{"compound": "amorphous Ta0.7Er0.3O2.2 on 4H-SiC", "method": "r²SCAN with hybrid band edges", "remark": "a learned potential made the glass; this method failed a lab check: barrier for electrons; 4f levels left out", "electron barrier [eV]": 0.286}